compound; space group; system; theory; remark; result
AgSbP2S6 monolayer isostructural with monolayer CuInP2S6; -; in a form with no polar shift, on its own relaxed lattice; DFT-PBEsol; not checked against measurements; energy relative to the polar form 1.29 meV per 10-atom cell
melt-quenched amorphous InGaZnO4 (quench rate 3 K/ps); -; "In atom (bonded to 5 O; 3.53 Å from the defect) at an O vacancy holding one H (charge -1; as H on metal; the missing O was bonded to 2 In and 1 Zn; nearest metals In at 1.8 Å, In at 1.9 Å, Zn at 2.2 Å, Ga at 3.3 Å and Zn at 3.5 Å)"; DFT-r2SCAN; "not checked against measurements; a learned potential made the glass; it may ionize in a larger cell; metals trap two of the electrons, and in HSE06 such forms are almost never as stable as charge +1; without the cell's charged background, about 0.2 eV higher per unit of positive charge; with the core hole its sign may differ"; "initial-state In 1s binding-energy shift (relative to its element's mean in the defect-free film) -0.12 eV; initial-state In 1s binding-energy shift (relative to the same atom without the defect) -0.10 eV"
2H-MoS2; P63/mmc; C on S's site next to a vacancy of S, 2H polytype, at the measured lattice, charge -1, Cs but nearly C3v symmetry, local vibrational mode: the 2nd highest of 3; DFT-r2SCAN; -; "harmonic wavenumber 720 cm-1; harmonic wavenumber (¹³C in place of ¹²C at the defect's C) 693 cm-1"
GaN; P63mc; recoiling N atom, wurtzite structure, bonded to 4 Ga, 192-atom cell at 0 K, kicked along [-1 0.57 0.43 0.55], 33° from pointing at a bonded neighbour, on a line that passes 1.1 Å from the Ga atom 1.6 Å ahead; r²SCAN molecular dynamics; -; "farthest excursion of the struck atom (after a recoil of 11.9 eV) 1.43 Å; farthest excursion of the struck atom (after a recoil of 14.3 eV) 1.82 Å; farthest excursion of the struck atom (after a recoil of 15.7 eV) 2.40 Å; farthest excursion of the struck atom (after a recoil of 17.2 eV) 4.38 Å"